Calculated properties

Task: estimate the HISS result for Sn2Ge3C (P3m1, No. 156) (-1.2% biaxial strain in the (10-10) plane).
Answer: strain energy 3.577 meV/atom and average in-plane stress (tensile positive) -2.316 GPa

Task: estimate the PET-OMAD-S+D3(BJ) (machine-learned potential) result for Mg2SSe (I-42d, No. 122) (-2% biaxial strain in the (001) plane).
Answer: strain energy 2.324 meV/atom and average in-plane stress (tensile positive) -0.832 GPa

Task: estimate the DFT (LDA) result for potassium indium bromide (K3InBr4) (I4/mmm, No. 139) (+1.2% biaxial strain in the (001) plane).
Answer: strain energy 1.641 meV/atom and average in-plane stress (tensile positive) 0.641 GPa

Task: estimate the SevenNet-0 (machine-learned potential) result for Hg5Se4Te (R3m, No. 160) (-1.2% uniaxial strain along [0001]).
Answer: strain energy 0.479 meV/atom and uniaxial stress (tension positive) -0.399 GPa

Q: What does DFT (LDA) give for SiGe (Imm2) (-1.6% biaxial strain in the (001) plane)?
A: The strain energy is 5.602 meV/atom and the average in-plane stress (tensile positive) is -2.533 GPa.

Task: estimate the PET-MAD-S 1.6+D3(BJ) (machine-learned potential) result for Zn3SSe2 (I-4m2, No. 119) (+1.6% biaxial strain in the (001) plane).
Answer: strain energy 2.776 meV/atom and average in-plane stress (tensile positive) 1.289 GPa

Task: estimate the N12 result for ZnCu2GeS3Te (Cm, No. 8) (+3% shear strain between [001] and [010]).
Answer: strain energy 2.112 meV/atom and shear stress 1.118 GPa

Task: estimate the MACE-MPA-0 (machine-learned potential) result for the Sr-Zn-Cd-Bi compound Sr4ZnCdBi4 (Cm, No. 8) (+2.4% biaxial strain in the (001) plane).
Answer: strain energy 5.637 meV/atom and average in-plane stress (tensile positive) 1.206 GPa